Calculated properties

1. intermetallic V5Al (100) surface (space group Cmmm, #65), 8.6-Å-thick slab: BEEF-vdW vacuum work function 5.01 eV
2. Ga5N3Se2S (space group Pmm2): r2SCAN enthalpy of formation -0.51 eV per atom
3. HgZnS2 (space group Pmn21): Stillinger-Weber (force field) wavenumber of the lowest-lying optical phonon at the Brillouin zone centre (negative if imaginary) 58.74 1/cm
4. intermetallic VIr2Al8 (space group Immm, #71): HISS+SOC calculated E_g 0.00 eV
5. intermetallic RhAu4 (100) surface (space group I4/m, #87), 9.5-Å-thick slab: HSE06 (remark: doubtful: it includes the strain energy of another functional's geometry) E_surf 1.46 J m-2
6. intermetallic Ru2IrRhCo (space group C2/c, #15): PBEsol DOS near E_F (about ±0.4 eV) 1.115 states/eV per atom, spin polarization near the Fermi level -2.00 %, max. atomic spin moment m_s 0.852 μB, E_mix (ref. Ru2Rh2Co and Ru2Ir2Co, both Immm) -4.127 meV per atom
7. Al2In2PAs3 (11-20) surface (space group P3m1, #156), 10.3-Å-thick slab: r2SCAN EA 3.75 eV
8. ZnCd3STe3 (space group R3m, #160): HSE06 calculated min. direct gap 1.137 eV
9. intermetallic Co5Pd3 (space group R3m, #160): PBEsol a 2.601 Å, c lattice constant 49.98 Å
10. Cd2OSe (space group Pnma), (100) surface, 12.0 Å film: SevenNet-l3i5 (machine-learned potential) E_surf 0.37 J m-2
11. ThSi2-type YSi2, Re atom occupying a Si lattice site, 1-in-20 replacement: r2SCAN ΔE_sub -0.19 eV
12. UPTe (space group I4/mmm): r2SCAN (remark: doubtful: it includes the strain energy of another functional's geometry) enthalpy of formation -0.91 eV per atom